Simulation summary

Crystal & Space group & System & Functional & Result \\
\hline
trigonal intermetallic WCuAl & #151 & - & r2SCAN-L & N(E) within ~0.2 eV of E_F 0.597 states/eV per atom \\
intermetallic YAl & - & slab model of the (001) surface, thickness ~11 Å, Ga replacing the outermost Al atoms & MGGAC & N(E) within ~0.2 eV of E_F 0.673 states/eV per atom \\
hexagonal intermetallic Fe3Pt(10-10) slab & #194 & 11.2-Å-thick slab & DFT (PBEsol) & N(E) within ~0.2 eV of E_F 1.078 states/eV per atom; spin polarisation near the Fermi level -44.89 %; highest spin moment of any atom 2.910 Bohr magnetons \\
Y3Sc2 & R-3m & (11-20) surface, 5.1 Å film & HSEsol & N(E) within ~0.2 eV of E_F 1.687 states/eV per atom \\
hexagonal intermetallic Mg2FeGa3(10-10) slab & #194 & 4.5-Å-thick slab & HSE03 & N(E) within ~0.2 eV of E_F 0.320 states/eV per atom; highest spin moment of any atom 3.010 Bohr magnetons \\
tetragonal intermetallic Ba8Ca(101) slab & #139 & 11.2-Å-thick slab & DFT (PBEsol) & N(E) within ~0.2 eV of E_F 2.041 states/eV per atom \\
hexagonal intermetallic Ba3Sr3Ca(0001) slab & #176 & 13.7-Å-thick slab & vdW-DF-cx & N(E) within ~0.2 eV of E_F 1.114 states/eV per atom \\
hexagonal VCo6Ge6 (vanadium cobalt germanide) & #191 & (10-11) surface, 11.2-Å-thick slab & DFT (PBEsol) & N(E) within ~0.2 eV of E_F 0.798 states/eV per atom; spin polarisation near the Fermi level 12.81 %; highest spin moment of any atom 1.133 Bohr magnetons \\